Computed values

CCSD(T)//ωB97X-D3(BJ) gives the gas-phase dissociation Ta(NEt)I3 → Ta(NEt)I2 + I (remark: not checked against measurements) a bond dissociation energy (BDE) at 0 K of 3.43 eV.
ωB97M-V//ωB97X-D3(BJ) gives the gas-phase dissociation Nb(tBu)F4 → Nb(tBu)F3 + F (remark: not checked against measurements) a bond dissociation energy (BDE) at 0 K of 5.29 eV.
B2GP-PLYP-D3(BJ)//ωB97X-D3(BJ) gives the gas-phase dissociation CrCp(CO)2(NO) → Cr(CO)2(NO) + Cp (remark: not checked against measurements; the double hybrid and the other functionals disagree) a bond dissociation energy (BDE) at 0 K of 6.69 eV.
B2GP-PLYP-D3(BJ)//ωB97X-D3(BJ) predicts that the gas-phase dissociation NbCl5(PMe3) → NbCl5 + PMe3 (remark: not checked against measurements) has a bond dissociation energy (BDE) at 0 K of 1.49 eV.
ωB97M-V//ωB97X-D3(BJ) predicts that the gas-phase dissociation Pt(OH)(acac) → Pt(OH) + acac (acac: acetylacetonato) (remark: not checked against measurements) has a bond dissociation energy (BDE) at 0 K of 3.42 eV.
r2SCAN-D4//ωB97X-D3(BJ) predicts that the gas-phase dissociation V(NtBu)I3 → V(NtBu)I2 + I (remark: not checked against measurements; the double hybrid and the other functionals disagree) has a bond dissociation energy (BDE) at 0 K of 2.48 eV.
r2SCAN-D4//ωB97X-D3(BJ) gives GeF(hmds)(g) → GeF(g) + hmds(g) (hmds: bis(trimethylsilyl)amido) (remark: not checked against measurements) a bond dissociation energy (BDE) at 0 K of 3.88 eV.
B2GP-PLYP-D3(BJ)//ωB97X-D3(BJ) predicts that the gas-phase dissociation PMe2(tBu) → PMe(tBu) + CH3 (remark: not checked against measurements) has a bond dissociation energy (BDE) at 0 K of 3.02 eV.
ωB97M-V//ωB97X-D3(BJ) predicts that the gas-phase dissociation SeMePh → SeMe + Ph (remark: not checked against measurements) has a bond dissociation energy (BDE) at 0 K of 3.11 eV.
PBE0-D3(BJ)//ωB97X-D3(BJ) predicts that the gas-phase dissociation Cr(C2Me2)(CO)4 → Cr(CO)4 + MeC≡CMe (C2Me2: 2-butyne) (remark: not checked against measurements) has a bond dissociation energy (BDE) at 0 K of 2.13 eV.
B2GP-PLYP-D3(BJ)//ωB97X-D3(BJ) gives the gas-phase dissociation Pt(MeCp)HMe2 → PtHMe2 + MeCp (remark: not checked against measurements) a bond dissociation energy (BDE) at 0 K of 3.64 eV.
r2SCAN-D4//ωB97X-D3(BJ) predicts that bond scission in a free TeCl(NiPr2) molecule to form TeCl and NiPr2 (remark: not checked against measurements) has a bond dissociation energy (BDE) at 0 K of 1.81 eV.
PBE0-D3(BJ)//ωB97X-D3(BJ) gives the gas-phase dissociation MgCp(CF3) → MgCp + CF3 (remark: not checked against measurements) a bond dissociation energy (BDE) at 0 K of 2.74 eV.
CCSD(T)//ωB97X-D3(BJ) predicts that the gas-phase dissociation Co(CO)(NO)(CNMe) → Co(CO)(CNMe) + NO (CNMe: methyl isocyanide) (remark: not checked against measurements; some of this molecule's thresholds have a large triples correction) has a bond dissociation energy (BDE) at 0 K of 1.70 eV.
CCSD(T)//ωB97X-D3(BJ) gives the gas-phase dissociation GaMe2(NEtMe) → GaMe(NEtMe) + CH3 (remark: not checked against measurements) a bond dissociation energy (BDE) at 0 K of 3.32 eV.
r2SCAN-D4//ωB97X-D3(BJ) gives the gas-phase dissociation Mg(NEtMe)2 → Mg(NEtMe) + NEtMe (remark: not checked against measurements) a bond dissociation energy (BDE) at 0 K of 2.71 eV.